{"formula": "In-Ga-Zn oxide (amorphous, 5:1:6 metal atomic ratio)", "case": "In atom (with a share of the trapped electrons; neighbours O at 2.09, 2.10 and 2.17 Å; nearest metal Zn at 2.82 Å; 4.02 Å from the defect) at interstitial H (charge -1; as a hydroxyl; nearest metals Zn at 2.2 Å, Zn at 2.4 Å, In at 2.5 Å, Zn at 2.7 Å and In at 2.7 Å)", "xc": "r2SCAN", "remark": "such values missed their lab check, which had only other elements; a learned potential made the glass; it may ionize in a larger cell; metals trap two of the electrons, and in HSE06 such forms are almost never as stable as charge +1", "¹¹⁵In quadrupole coupling C_Q (eQV_zz/h) [MHz]": -317, "quadrupolar asymmetry": 0.55}
{"formula": "amorphous In-Ga oxide (In:Ga = 1:2)", "case": "In atom (bonded to 6 O at 2.07 to 2.53 Å), defect-free, quenched sample 8", "xc": "r2SCAN", "remark": "such values missed their lab check, which had only other elements; a learned potential made the glass; the sign means little, as η is near 1", "¹¹⁵In quadrupole coupling C_Q (eQV_zz/h) [MHz]": 310, "quadrupolar asymmetry": 0.93}
{"formula": "amorphous In-Zn mixed oxide with a molar In-to-Zn ratio of 2:1", "case": "In atom (with a share of the trapped electrons; neighbours O at 2.07, 2.40, 2.41 and 2.46 Å; nearest metal In at 3.00 Å; 1.59 Å from the defect) at an O vacancy (charge 0; the missing O was bonded to 3 In and 1 Zn; nearest metals In at 1.6 Å, In at 2.1 Å, In at 2.4 Å, Zn at 2.7 Å and In at 3.7 Å)", "xc": "r2SCAN", "remark": "such values missed their lab check, which had only other elements; a learned potential made the glass; it may ionize in a larger cell", "¹¹⁵In quadrupole coupling C_Q (eQV_zz/h) [MHz]": -429, "quadrupolar asymmetry": 0.13}
{"formula": "amorphous In-Ga oxide (In:Ga = 3:1)", "case": "In atom (bonded to 6 O; 3.54 Å from the defect) at an O vacancy holding one H (charge +1; as H on metal; the missing O was bonded to 3 In and 1 Ga; nearest metals Ga at 2.0 Å, In at 2.1 Å, In at 2.2 Å, In at 2.4 Å and In at 3.6 Å)", "xc": "LAK on r2SCAN geometries", "remark": "such values missed their lab check, which had only other elements; a learned potential made the glass; the sign means little, as η is near 1", "¹¹⁵In quadrupole coupling C_Q (eQV_zz/h) [MHz]": 210}
{"formula": "In-Ga-Zn oxide (amorphous, 3:1:2 metal atomic ratio)", "case": "In atom (bonded to 6 O; 2.73 Å from the defect) at interstitial H (charge +1; as a hydroxyl; nearest metals In at 2.5 Å, Ga at 2.5 Å, In at 2.6 Å, In at 2.7 Å and Zn at 2.8 Å)", "xc": "HSE06 on r2SCAN geometries", "remark": "such values missed their lab check, which had only other elements; a learned potential made the glass", "¹¹⁵In quadrupole coupling C_Q (eQV_zz/h) [MHz]": 182}
{"formula": "amorphous In-Zn mixed oxide with a molar In-to-Zn ratio of 5:1", "case": "In atom (bonded to 5 O; 2.68 Å from the defect) at interstitial H (charge +1; as a hydroxyl; nearest metals In at 2.6 Å, In at 2.7 Å, In at 2.7 Å, In at 2.8 Å and In at 2.8 Å)", "xc": "HSE06 on r2SCAN geometries", "remark": "such values missed their lab check, which had only other elements; a learned potential made the glass", "¹¹⁵In quadrupole coupling C_Q (eQV_zz/h) [MHz]": 174}
{"formula": "amorphous In-Ga-Zn oxide (In:Ga:Zn = 3:2:1)", "case": "In atom (bonded to 6 O at 2.06 to 2.41 Å) (the higher in coupling of 2 such), defect-free, quenched sample 4", "xc": "HSE06 on r2SCAN geometries", "remark": "such values missed their lab check, which had only other elements; a learned potential made the glass", "¹¹⁵In quadrupole coupling C_Q (eQV_zz/h) [MHz]": 247}
{"formula": "amorphous In-Zn mixed oxide with a molar In-to-Zn ratio of 1:1", "case": "In atom (neighbours O at 2.10, 2.15, 2.18, 2.24 and 2.62 Å; H at 1.82 Å; nearest metal In at 3.26 Å; 1.82 Å from the defect) at an O vacancy holding one H (charge -1; as H on metal; the missing O was bonded to 1 In and 3 Zn; nearest metals Zn at 2.2 Å, Zn at 2.2 Å, Zn at 2.2 Å, In at 2.3 Å and Zn at 2.7 Å)", "xc": "LAK on r2SCAN geometries", "remark": "such values missed their lab check, which had only other elements; a learned potential made the glass; it may ionize in a larger cell; metals trap two of the electrons, and in HSE06 such forms are almost never as stable as charge +1", "¹¹⁵In quadrupole coupling C_Q (eQV_zz/h) [MHz]": -164, "quadrupolar asymmetry": 0.66}
{"formula": "In-Ga-Zn oxide (amorphous, 1:1:2 metal atomic ratio)", "case": "In atom (bonded to 5 O; to 6 O without the defect; 4.00 Å from the defect) at an O vacancy (charge +2; the missing O was bonded to 1 Ga and 2 Zn; nearest metals Zn at 2.4 Å, Zn at 2.5 Å, Ga at 3.0 Å, Zn at 3.1 Å and Ga at 3.3 Å)", "xc": "HSE06 on r2SCAN geometries", "remark": "such values missed their lab check, which had only other elements; a learned potential made the glass", "¹¹⁵In quadrupole coupling C_Q (eQV_zz/h) [MHz]": 184}
{"formula": "InGaZnO4 in the amorphous state", "case": "In atom (bonded to 6 O; 3.89 Å from the defect) at an O vacancy holding one H (charge -1; as H on metal; the missing O was bonded to 2 In and 2 Zn; nearest metals Zn at 1.8 Å, Zn at 2.0 Å, In at 2.1 Å, In at 2.6 Å and Zn at 3.8 Å)", "xc": "HSE06 on r2SCAN geometries", "remark": "such values missed their lab check, which had only other elements; a learned potential made the glass; it may ionize in a larger cell; metals trap two of the electrons, and in HSE06 such forms are almost never as stable as charge +1", "¹¹⁵In quadrupole coupling C_Q (eQV_zz/h) [MHz]": 300}
{"formula": "amorphous In-Ga mixed oxide with a molar In-to-Ga ratio of 2:1", "case": "In atom (bonded to 4 O and 1 H; to 5 O without the defect; 1.94 Å from the defect) at interstitial H (charge -1; as H on metal; nearest metals In at 1.9 Å, In at 1.9 Å, Ga at 2.3 Å, In at 3.2 Å and Ga at 3.3 Å)", "xc": "HSE06 on r2SCAN geometries", "remark": "such values missed their lab check, which had only other elements; a learned potential made the glass; usually not the lowest form at this charge", "¹¹⁵In quadrupole coupling C_Q (eQV_zz/h) [MHz]": 301}
{"formula": "amorphous In-Ga oxide (In:Ga = 1:5)", "case": "In atom (bonded to 6 O at 2.08 to 2.36 Å), defect-free, quenched sample 4", "xc": "HSE06 on r2SCAN geometries", "remark": "such values missed their lab check, which had only other elements; a learned potential made the glass", "¹¹⁵In quadrupole coupling C_Q (eQV_zz/h) [MHz]": -146}
{"formula": "In-Ga-Zn oxide (amorphous, 3:1:1 metal atomic ratio)", "case": "In atom (bonded to 5 O; 2.82 Å from the defect) at an O vacancy with one H 3.4 Å away (charge -1; as H on metal; the missing O was bonded to 2 In, 1 Ga and 1 Zn; the metals nearest to the vacant site are In at 1.9 Å, In at 1.9 Å, In at 2.5 Å, Zn at 2.5 Å and Ga at 3.3 Å)", "xc": "HSE06 on r2SCAN geometries", "remark": "such values missed their lab check, which had only other elements; a learned potential made the glass; metals trap two of the electrons, and in HSE06 such forms are almost never as stable as charge +1", "¹¹⁵In quadrupole coupling C_Q (eQV_zz/h) [MHz]": -188}
{"formula": "In-Ga-Zn oxide (amorphous, 2:1:1 metal atomic ratio)", "case": "In atom (bonded to 6 O; 2.56 Å from the defect) at interstitial H (charge +1; as a hydroxyl; nearest metals Zn at 2.5 Å, In at 2.6 Å, Zn at 2.7 Å, Ga at 2.9 Å and Zn at 2.9 Å)", "xc": "HSE06 on r2SCAN geometries", "remark": "such values missed their lab check, which had only other elements; a learned potential made the glass; includes a lasting rearrangement of the glass", "¹¹⁵In quadrupole coupling C_Q (eQV_zz/h) [MHz]": 198}
{"formula": "amorphous In-Ga-Zn oxide (In:Ga:Zn = 10:1:1)", "case": "In atom (bonded to 6 O; 3.75 Å from the defect) at interstitial H (charge -1; as a hydroxyl; nearest metals In at 2.4 Å, In at 2.7 Å, In at 2.8 Å, Ga at 2.9 Å and In at 3.4 Å)", "xc": "r2SCAN", "remark": "such values missed their lab check, which had only other elements; a learned potential made the glass; the structure isn't a minimum in HSE06; it may ionize in a larger cell; metals trap two of the electrons, and in HSE06 such forms are almost never as stable as charge +1; includes a lasting rearrangement of the glass", "¹¹⁵In quadrupole coupling C_Q (eQV_zz/h) [MHz]": 155, "quadrupolar asymmetry": 0.67}
{"formula": "In-Ga-Zn oxide (amorphous, 4:1:1 metal atomic ratio)", "case": "In atom (with a share of the trapped electrons; neighbours O at 2.12, 2.15 and 2.21 Å; nearest metal In at 2.99 Å; 1.71 Å from the defect) at an O vacancy with one H 4.0 Å away (charge -1; as H on metal; the missing O was bonded to 4 In; the metals nearest to the vacant site are In at 1.7 Å, In at 1.9 Å, In at 2.0 Å, Zn at 3.7 Å and Ga at 3.8 Å)", "xc": "HSE06 on r2SCAN geometries", "remark": "such values missed their lab check, which had only other elements; a learned potential made the glass; metals trap two of the electrons, and in HSE06 such forms are almost never as stable as charge +1", "¹¹⁵In quadrupole coupling C_Q (eQV_zz/h) [MHz]": -296, "quadrupolar asymmetry": 0.59}
{"formula": "In2O3 in the amorphous state", "case": "In atom (bonded to 5 O; 2.95 Å from the defect) at an O vacancy holding one H (charge +1; as H on metal; the missing O was bonded to 4 In; nearest metals In at 2.0 Å, In at 2.1 Å, In at 2.2 Å, In at 2.9 Å and In at 3.5 Å)", "xc": "LAK on r2SCAN geometries", "remark": "such values missed their lab check, which had only other elements; a learned potential made the glass", "¹¹⁵In quadrupole coupling C_Q (eQV_zz/h) [MHz]": -358}
{"formula": "amorphous In-Ga-Zn oxide (In:Ga:Zn = 1:1:4)", "case": "In atom (bonded to 6 O; 3.56 Å from the defect) at an O vacancy with one H 3.6 Å away (charge -1; as H on metal; the missing O was bonded to 2 In and 2 Zn; the metals nearest to the vacant site are In at 1.8 Å, In at 2.1 Å, Zn at 2.3 Å, Zn at 2.4 Å and In at 3.5 Å)", "xc": "LAK on r2SCAN geometries", "remark": "such values missed their lab check, which had only other elements; a learned potential made the glass; it may ionize in a larger cell; metals trap two of the electrons, and in HSE06 such forms are almost never as stable as charge +1", "¹¹⁵In quadrupole coupling C_Q (eQV_zz/h) [MHz]": 189}
{"formula": "amorphous In-Ga mixed oxide with a molar In-to-Ga ratio of 1:1", "case": "In atom (bonded to 4 O; to 5 O without the defect; 2.55 Å from the defect) at an O vacancy holding one H (charge +1; as H on metal; the missing O was bonded to 3 In and 1 Ga; nearest metals In at 2.0 Å, In at 2.1 Å, Ga at 2.4 Å, In at 2.6 Å and In at 3.8 Å)", "xc": "HSE06 on r2SCAN geometries", "remark": "such values missed their lab check, which had only other elements; a learned potential made the glass", "¹¹⁵In quadrupole coupling C_Q (eQV_zz/h) [MHz]": 250}
{"formula": "In-Ga-Zn oxide (amorphous, 2:3:1 metal atomic ratio)", "case": "In atom (neighbours O at 2.09, 2.11, 2.13, 2.19 and 2.19 Å; nearest metal Zn at 3.38 Å; 2.41 Å from the defect) at an O vacancy (charge +2; the missing O was bonded to 4 In; nearest metals In at 2.2 Å, In at 2.4 Å, In at 2.6 Å, Ga at 2.7 Å and In at 2.8 Å)", "xc": "r2SCAN", "remark": "such values missed their lab check, which had only other elements; a learned potential made the glass", "¹¹⁵In quadrupole coupling C_Q (eQV_zz/h) [MHz]": 254, "quadrupolar asymmetry": 0.67}
{"formula": "In-Ga-Zn oxide (amorphous, 1:4:1 metal atomic ratio)", "case": "In atom (bonded to 5 O; 3.83 Å from the defect) at an O vacancy holding one H (charge -1; as H on metal; the missing O was bonded to 3 Ga; nearest metals Ga at 1.7 Å, Ga at 1.7 Å, Ga at 1.7 Å, Ga at 3.5 Å and Ga at 3.7 Å)", "xc": "r2SCAN", "remark": "such values missed their lab check, which had only other elements; a learned potential made the glass; metals trap two of the electrons, and in HSE06 such forms are almost never as stable as charge +1", "¹¹⁵In quadrupole coupling C_Q (eQV_zz/h) [MHz]": 176, "quadrupolar asymmetry": 0.55}
{"formula": "In-Ga-Zn oxide (amorphous, 2:1:3 metal atomic ratio)", "case": "In atom (bonded to 5 O and 1 H; to 6 O without the defect; 2.36 Å from the defect) at an O vacancy holding two H (charge +2; as one H on metal and a hydroxyl; the missing O was bonded to 3 In and 1 Zn; nearest metals In at 2.0 Å, Zn at 2.3 Å, In at 2.4 Å, In at 2.8 Å and Zn at 2.8 Å)", "xc": "HSE06 on r2SCAN geometries", "remark": "such values missed their lab check, which had only other elements; a learned potential made the glass", "¹¹⁵In quadrupole coupling C_Q (eQV_zz/h) [MHz]": 167}
{"formula": "In-Ga-Zn oxide (amorphous, 2:1:2 metal atomic ratio)", "case": "In atom (bonded to 6 O at 2.04 to 2.24 Å), pristine structure from quench run 6", "xc": "r2SCAN", "remark": "such values missed their lab check, which had only other elements; a learned potential made the glass", "¹¹⁵In quadrupole coupling C_Q (eQV_zz/h) [MHz]": -206, "quadrupolar asymmetry": 0.50}
{"formula": "amorphous In-Zn mixed oxide with a molar In-to-Zn ratio of 1:5", "case": "In atom (bonded to 5 O; 3.86 Å from the defect) at an O vacancy with one H 2.7 Å away (charge -1; as H on metal; the missing O was bonded to 4 Zn; the metals nearest to the vacant site are Zn at 1.6 Å, Zn at 1.7 Å, Zn at 1.7 Å, Zn at 2.8 Å and Zn at 3.1 Å)", "xc": "LAK on r2SCAN geometries", "remark": "such values missed their lab check, which had only other elements; a learned potential made the glass; metals trap two of the electrons, and in HSE06 such forms are almost never as stable as charge +1", "¹¹⁵In quadrupole coupling C_Q (eQV_zz/h) [MHz]": 170}
{"formula": "amorphous In-Zn mixed oxide with a molar In-to-Zn ratio of 1:3", "case": "In atom (bonded to 4 O and 1 H; to 5 O without the defect; 1.83 Å from the defect) at an O vacancy holding one H (charge +1; as H on metal; the missing O was bonded to 1 In and 3 Zn; nearest metals In at 1.8 Å, Zn at 2.1 Å, Zn at 2.2 Å, Zn at 2.2 Å and In at 3.3 Å)", "xc": "HSE06 on r2SCAN geometries", "remark": "such values missed their lab check, which had only other elements; a learned potential made the glass", "¹¹⁵In quadrupole coupling C_Q (eQV_zz/h) [MHz]": 185}
{"formula": "amorphous In-Ga-Zn oxide (In:Ga:Zn = 1:3:6)", "case": "In atom (bonded to 6 O; 3.37 Å from the defect) at interstitial H (charge +1; as a hydroxyl; nearest metals Ga at 2.4 Å, Ga at 2.5 Å, Zn at 2.8 Å, In at 3.4 Å and Zn at 3.5 Å)", "xc": "LAK on r2SCAN geometries", "remark": "such values missed their lab check, which had only other elements; a learned potential made the glass", "¹¹⁵In quadrupole coupling C_Q (eQV_zz/h) [MHz]": 103}